Computed values

NH₃* dissociation to NH₂* + H* on F/Mo(110) with 7.1 F atoms/nm², supercell area of 1.12 nm² / rev-vdW-DF2 (remark: the barrier may be too high, as the path starts above the reactants' lowest state; the layer rearranges into a higher form than its reference, and a lower one may exist) / N-H bond length in the transition state (breaking bond): 1.36 angstrom / absolute value of the transition-state imaginary frequency, frozen slab: 1294 cm-1 / Bader charge on the adsorbate in the transition state (net): -0.24 e / ΔE_ZPE‡ for the forward reaction: -0.20 eV
the reaction Ta(NH3)Cl4* → Ta(NH2)Cl4* + H* on N-terminated ε-TaN(10-11) / rev-vdW-DF2 / N-H bond length in the transition state (breaking bond): 1.49 angstrom / absolute value of the transition-state imaginary frequency, frozen slab: 1349 cm-1 / Bader charge on the adsorbate in the transition state (net): -0.88 e / ΔE_ZPE‡ for the forward reaction: -0.23 eV
formation of MoO(HCl)(NH)Cl₃* from MoO(NH₂)Cl₄* on the Mo/N-terminated (001) surface of β-Mo₂N / rev-vdW-DF2 / N-H bond length in the transition state (breaking bond): 2.05 angstrom / Cl···H distance in the TS geometry (bond making): 1.33 angstrom / absolute value of the transition-state imaginary frequency, frozen slab: 277 cm-1 / Bader charge on the adsorbate in the transition state (net): -2.22 e / ΔE_ZPE‡ for the forward reaction: -0.18 eV
Ti(NH)I₃* → TiNI₃* + H* on N/Ti-terminated TiN(100) / rev-vdW-DF2 / N-H bond length in the transition state (breaking bond): 1.38 angstrom / absolute value of the transition-state imaginary frequency, frozen slab: 1460 cm-1 / Bader charge on the adsorbate in the transition state (net): -0.83 e / ΔE_ZPE‡ for the forward reaction: -0.11 eV
the reaction NH3* → NH2* + H* on Ru(0001) precovered with 1.9 acac per nm², 1.59 nm² cell, acac: acetylacetonate / rev-vdW-DF2 (remark: the barrier may be too high, as the path starts above the reactants' lowest state) / N-H bond length in the transition state (breaking bond): 1.58 angstrom / absolute value of the transition-state imaginary frequency, frozen slab: 1105 cm-1 / Bader charge on the adsorbate in the transition state (net): -0.24 e / ΔE_ZPE‡ for the forward reaction: -0.30 eV